DFT results

We ran scalar-relativistic r²SCAN on an isolated system of one neutral argon atom and one neutral zinc atom (lowest electronic state found, spin-unrestricted) and found that its net number of unpaired spins at a separation of 0.2 Å is 2, its net number of unpaired spins at a separation of 0.25 Å is 0.00, its net number of unpaired spins at a separation of 0.3 Å is 0.00, its net number of unpaired spins at a separation of 0.35 Å is 0.00, its net number of unpaired spins at a separation of 0.4 Å is 2 and its net number of unpaired spins at a separation of 0.45 Å is 2.
We ran PBEsol on r²SCAN geometries on a Ta interstitial (Ta$_{\mathrm{i}}$) in cubic titanium(III) nitride in Fm$\bar{3}$m (remark: not checked against measurements; it pushes an atom of Ti off its site) and found that its dissolution energy of Ta, referenced to bulk Ta is 10.05 eV.
When Te substituting for As at the (111) coherent twin boundary in cubic indium monoarsenide in F$\bar{4}$3m (a rotation twin, charge +1) is calculated with DFT-r2SCAN (remark: not checked against measurements), the dopant segregation energy at the site closest to the fault plane, taken from the side of the polar fault with the lower dopant energy, negative values meaning segregation is favored is -0.014 eV.
We ran B2GP-PLYP-D3(BJ)//ωB97X-D3(BJ) on the gas-phase dissociation MoCl3(PMe3)2 → MoCl3(PMe3) + PMe3 (remark: not checked against measurements; a ground state's spin is unsure) and found that its D_0 is 1.65 eV.
We ran DFT-r2SCAN on interstitial F at the coincidence interface of tetragonal MoSi2(110) with Ti(0001) (most stable site, one solute atom per 0.71 nm², matched at 4:9 surface cells, rotated by 0.1°, Ti strained by 2.8% and 2.5%) (remark: an idealized interface, with no sites tried inside the Ti) and found that its distance from the F solute to the nearest Ti atom is 1.99 Å, its local magnetic moment of the F solute from Hirshfeld analysis is 0.00 Bohr magnetons and its site volume of the F solute from Voronoi tessellation is 12.0 Å³.
When SiMe3(OEt) adsorbed on bare Mo(110) (coverage 0.89 per nm², intact) is calculated with r²SCAN+rVV10, the deformation energy of the surface is 0.11 eV, the adsorbate deformation energy is 0.21 eV, the E$_{int}$ between the deformed adsorbate and surface is -1.45 eV and the E$_{c}$^nl contribution to E$_{ads}$ is -0.66 eV.
We ran r²SCAN-D4/SMD//B3LYP-D4 on the aqueous cleavage of the Si-N bond of Si(OH)2-NH in the ring Si(OH)2NH(SiH2NH) (a cluster model of silicon nitride) by water (3 further explicit waters, in pure water, associative path) (remark: this method missed its lab check; ωB97M-V's Si-N barriers are far below those from measured etch rates) and found that its free energy of activation ΔG$_{act}$ (25 °C, max. rise from reactants or any prior minimum) is 34.0 kJ/mol and its log10 of the Eyring rate constant per bond (s⁻¹) in pure water at 25 °C is 6.8.
We ran HSE06 + Boltzmann transport with a constant relaxation time on D022 Ni$_{3}$V (r2SCAN structure) (remark: the same calculation in r2SCAN missed its lab check on Hall coefficients for a constant mean free path; a component's sign depends on the scattering that is assumed) and found that its ordinary R$_{H}$ at 295 K (H ∥ a, low-field limit, negative if electron-like) is 1.30 ×10⁻¹⁰ m³/C, its R$_{H}$ (ordinary, B → 0, B ∥ c, T = 295 K, negative if electron-like) is 3.25 ×10⁻¹⁰ m³/C and its ordinary Hall coefficient R$_{0}$ in the weak-field limit at 295 K, averaged over directions (negative for electron-like carriers) is 1.95 ×10⁻¹⁰ m³/C.